DFT results

EAM (force field) gives Ti3Mo2Al (P4/mmm) (remark: doubtful: it relaxed to a cell whose proportions differ from the given one's by over 8%) a volume per atom of 17 Å^3/atom.